Calculated properties

Calculations on the reactant complex of the gas-phase protolysis MoH2Cp2 + HCl → MoH2CpCl + CpH (singlet state) with ωB97X-D3(BJ) yield an entropy minus the summed entropies of the isolated reactants, all at 1 bar and 298 K of -126.8 J/(mol K) and a net charge of the first reactant fragment from Hirshfeld population analysis of 0.10 e.

Calculations on lone cobalt atom on a free-standing one-layer 1H-MoTe2 membrane with one vacant Te column (two Te atoms missing) with rev-vdW-DF2 on r2SCAN+rVV10 geometries (remark: the same calculation in r2SCAN+rVV10 missed its lab check) yield an E_ads at the most favorable site, referenced to the isolated atom, positive for binding of 3.57 eV, a transition-state energy for penetration relative to the free atom of -3.47 eV, a lowest-energy-site energy with respect to an adatom on the pristine monolayer of -1.21 eV and a ΔETS for passing through the sheet (ref. adatom on pristine sheet) of -1.11 eV.

Calculations on a Zn atom (bonded to 5 O; 3.81 Å from the defect) at an O vacancy (charge +2; the missing O was bonded to 1 Ga and 2 Zn; nearest metals Zn at 2.0 Å, Zn at 2.0 Å, Ga at 2.6 Å, Ga at 2.9 Å and In at 3.7 Å) in am-InGaZnO4 with r2SCAN (remark: such values missed their lab check; a learned potential made the glass; includes a lasting rearrangement of the glass) yield a ⁶⁷Zn NMR quadrupolar coupling parameter C_Q of -25.1 MHz and an EFG asymmetry parameter η of 0.54.

Calculations on the Ru_Zr defect in monoclinic zirconia (lowest-energy configuration for each charge state) with DD-r2SCAN (remark: the supercell may bias an open shell's anisotropy; not checked against measurements) yield a strain derivative of the defect formation energy, dE_f/dε, for biaxial tension in the (001) plane, q = +1, EF at the VBM of 170 meV/% and a slope of defect formation energy vs. tensile strain, uniaxial stress along [100], charge +1, Fermi level at the valence band edge of 48 meV/%.

With optB88-vdW//rev-vdW-DF2, we obtain for Ir(acac)(CO)2 adsorbed on Ir(111) precovered with 7.4 Si per nm² (1.61 nm² cell, acac: acetylacetonate) (remark: the same calculation in rev-vdW-DF2 missed its lab check on clean surfaces) an E_ads (negative if bound) of -2.04 eV and a weakening of adsorption relative to the clean surface (positive if weaker) of 0.96 eV.

With r2SCAN+rVV10, we obtain for the reaction O-Zr(NMe2)3* + H → O-Zr(NMe2)2* + HNMe2 (ligand's removal by a hydrogen atom; following O-H* + Zr(NMe2)4 → O-Zr(NMe2)3* + HNMe2; the grafted Zr is bonded to one O and one OH of the surface) on OH-terminated α-cristobalite SiO2(101), 4.9 single SiOH/nm² (1.63 nm² surface cell) (remark: not checked against measurements; an electron probably moves on adsorption; the surface has already gained unpaired spins) a precursor-state adsorption energy before reaction (negative = bound) of -0.65 eV.

With RPBE//rev-vdW-DF2, we obtain for SiH2Cl on Cp-covered NiSi(111) (mixed Ni/Si termination, initially 1.9 Cp ligands per nm²) (surface cell area 1.54 nm²) (remark: the same calculation in rev-vdW-DF2 missed its lab check on clean surfaces; the clean surface's cell may differ in width) a weakening of adsorption relative to the clean surface (positive if weaker) of -0.08 eV.

With PBE0-D3(BJ)/SMD//B3LYP-D4, we obtain for the aqueous cleavage of the Sn-O bond of Sn(OH)3-OZn(OH)(H2O)2 (a cluster model of an oxide of In, Ga, Zn or Sn, such as IGZO or ITO) by oxalic acid (3 further explicit waters, etchant at 1 mol/L) (remark: this method missed its lab check; includes the metal's uptake of water; the metal may hold too few waters; forms with a further bridge, which can be much lower, were left out) a G(reactant complex) − G(separated reactants) at 25 °C of -75.5 kJ mol⁻¹ and a ΔG of the product complex vs. separated reactants (25 °C) of -129.4 kJ mol⁻¹.

With HSE06, we obtain for the O_i-O_i associate in monoclinic HZO (HfZrO4) in Pc, monoclinic (polar orthorhombic phase, Hf and Zr in alternate (001) planes, charge -1, spin 1/2, about C1 symmetry, nucleus: O with 1 O at 2.01 Å, 2 Zr at 2.06 to 2.10 Å and 1 Hf at 2.31 Å, part of the defect, 2.01 Å from the atom with the most spin) (remark: this charge is never the stable one) a p-orbital spin population in the atom's PAW sphere of 0.320 electrons.

Calculations on bcc Mo asymmetric Σ27 35.4° (1 -4 1)/(-11 -4 5) grain boundary with interstitial C (site ranked 21 of 67 by stability with a machine-learned interatomic potential (1 = most stable), 0.79 solute atoms/nm²) with PBEsol + Landauer transport (remark: the same calculation in r2SCAN missed its lab check on pure metals' clean boundaries) yield a ΔRA relative to the clean boundary of 0.015 fΩ m², an area-normalized resistance of 0.923 fΩ m², a mean electron reflection probability for incidence from the (1 -4 1) grain of 54.1 %, a mean electron reflection probability for incidence from the (-11 -4 5) grain of 53.4 % and a Landauer conductance per unit area of 0.5825 ×10¹⁵ S/m².

With r2SCAN, we obtain for an O atom (bonded to 2 In, 1 Ga and 1 Zn; 3.94 Å from the defect) at an O vacancy holding one H (charge +1; as H on metal; the missing O was bonded to 1 In, 1 Ga and 2 Zn; nearest metals Zn at 1.9 Å, Zn at 1.9 Å, In at 2.3 Å, Ga at 2.9 Å and Ga at 3.6 Å) in amorphous In-Ga-Zn oxide (In:Ga:Zn = 1:1:2) (remark: such values missed their lab check; a learned potential made the glass) an oxygen-17 quadrupolar coupling C_Q of -2.52 MHz and an EFG asymmetry parameter η of 0.87.

With HSE06 on r2SCAN geometries, we obtain for an O atom (neighbours Zn at 1.97 Å (which has 3 O), Zn at 1.99 Å (4 O), Zn at 2.00 Å (4 O), In at 2.33 Å (6 O); 2.31 Å from the defect) at an O vacancy (charge +1; the missing O was bonded to 4 Zn; nearest metals Zn at 1.8 Å, Zn at 1.8 Å, Zn at 1.9 Å, Zn at 2.1 Å and Ga at 3.4 Å) in non-crystalline In–Ga–Zn oxide with [In]:[Ga]:[Zn] = 5:1:6 (remark: a learned potential made the glass; it may ionize in a larger cell; this form is never the stable one in HSE06) a site-projected s spin magnetisation (PAW sphere) of 0.006 electrons and a p-orbital spin population in the atom's PAW sphere of 0.036 electrons.

With ωB97M(2)//PBE0-D3(BJ), we obtain for the gas-phase reaction BH2(SiH3) → BH(SiH3) + H (remark: not checked against measurements) a bond dissociation energy at 298 K (as an enthalpy) of 424.6 kJ mol⁻¹.

Calculations on an (110)-oriented 180° domain boundary in polar orthorhombic HfO2, space group Pca2_1 (a twin that exchanges a and b, by the operation (b,a,-c)) with r2SCAN+rVV10 yield a mean bond length dav of Hf away from the domain wall of 2.143 Å, a mean bond length dav of Hf in the domain-wall layer of 2.146 Å and a ⟨d(Hf)⟩, saddle point of wall motion of 2.165 Å.

Calculations on an added indium atom in amorphous silicon oxycarbide with 9% C and no H (for q = +3, averaged over cells with only the lowest-energy site of each counted) with r2SCAN (remark: the glass is a bond-switching model) yield an electrons lost by In according to Bader charge analysis of 1.68 e and a total spin moment M_tot of 0 μB.

Calculations on an In atom (bonded to 6 O; 2.57 Å from the defect) at interstitial H (charge +1; as a hydroxyl; nearest metals Zn at 2.3 Å, Zn at 2.5 Å, Zn at 2.5 Å, In at 2.6 Å and Ga at 2.7 Å) in non-crystalline In–Ga–Zn oxide with [In]:[Ga]:[Zn] = 1:1:4 with r2SCAN (remark: not checked against measurements; a learned potential made the glass; without the cell's charged background, about 0.2 eV higher per unit of positive charge; with the core hole its sign may differ) yield an initial-state In 1s core-level binding energy shift relative to the In average in the defect-free film of 0.37 eV and an initial-state ΔBE(In 1s) vs. the same atom without the defect of 0.10 eV.